crystal; space group; case; theory; remark; result
rock salt magnesia; -; boron-on-magnesium substitution, net spin 1 μB at charge 0 and 0 μB at charge -1; DD-r2SCAN; "a lower electronic state was found; one vibration describes it poorly; such barriers missed their lab check, and real ones can be far lower"; "height of the crossing point above the initial-state minimum in the configuration coordinate diagram, electron capture at q = 0 0.36 eV; Marcus barrier for electron capture in charge state 0 0.20 eV"
baddeleyite-type hafnium dioxide; -; defect pair of a vacant oxygen site and a silicon-on-hafnium substitution, on the O site with 3 Hf neighbours at a mean 2.08 Å, net spin 0 μB at charge +2 and 1 μB at charge +1; DD-r2SCAN; "one charge is never the lowest (negative U); from an extrapolated curve; such barriers missed their lab check, and real ones can be far lower"; height of the crossing point above the initial-state minimum in the configuration coordinate diagram, electron capture at q = +2 0.07 eV
3C-silicon carbide; -; magnesium-on-silicon substitution, net spin 1 μB at charge -1 and 0 μB at charge -2; HSE06; "from an extrapolated curve; such barriers missed their lab check, and real ones can be far lower"; classical activation energy for hole capture at charge -2, from the CC diagram 0.69 eV
Cu2O; Pn-3m; Cl on O's site, net spin 1 μB at charge 0 and 0 μB at charge -1, in a metastable form at charge -1; r2SCAN; "it has rearranged away from the named sites; one charge is never the lowest (negative U); such barriers missed their lab check, and real ones can be far lower"; "height of the crossing point above the initial-state minimum in the configuration coordinate diagram, electron capture at q = 0 0.00 eV; Marcus barrier for electron capture in charge state 0 0.00 eV; activation barrier for capture of a hole at charge -1, Marcus model 0.43 eV"